First-principles data

PBEsol predicts that a (100)-oriented Sc2InN3 surface (C2/m) (4.8 Å film) has a mean nearest-neighbour distance of 2.183 angstrom, a slab thickness between the outermost nuclei of 3.285 angstrom and a minimum nearest-neighbour distance of 2.088 angstrom.

r2SCAN predicts that a (101)-oriented bismuth oxytelluride surface (I4/mmm) (3.8 Å film) has a mean nearest-neighbour distance of 2.309 angstrom, a slab thickness between the outermost nuclei of 1.895 angstrom and a minimum nearest-neighbour distance of 2.104 angstrom.

PBEsol predicts that a (010)-oriented IrPtSi2 surface (P21/m) (5.3 Å film) has a mean nearest-neighbour distance of 2.352 angstrom, a slab thickness between the outermost nuclei of 3.422 angstrom and a minimum nearest-neighbour distance of 2.317 angstrom.

PBE gives a (10-10)-oriented V3CN2 surface (P-3m1) (7.6 Å film) a mean nearest-neighbour distance of 1.913 angstrom, a slab thickness between the outermost nuclei of 6.638 angstrom and a minimum nearest-neighbour distance of 1.805 angstrom.

PBEsol predicts that the (110) surface of Li (Fm-3m) (9.2 Å film) has a mean nearest-neighbour distance of 3.035 angstrom, a slab thickness between the outermost nuclei of 7.667 angstrom and a minimum nearest-neighbour distance of 3.035 angstrom.

PBEsol predicts that a (111)-oriented fluorite-type platinum dialuminide surface (Fm-3m) (10.2 Å film) has a mean nearest-neighbour distance of 2.515 angstrom, a slab thickness between the outermost nuclei of 7.999 angstrom and a minimum nearest-neighbour distance of 2.492 angstrom.

PBE+D3(BJ) predicts that a sheet of CeZrO2S2 (R3m) (1 layer) has a mean nearest-neighbour distance of 2.368 angstrom, a thickness between the outermost atoms of 5.981 angstrom and a lattice constant a of 3.775 angstrom.

LDA predicts that a (001)-oriented beta-gallium sesquioxide surface (11.2 Å film) has a mean nearest-neighbour distance of 1.829 angstrom, a slab thickness between the outermost nuclei of 10.27 angstrom and a minimum nearest-neighbour distance of 1.775 angstrom.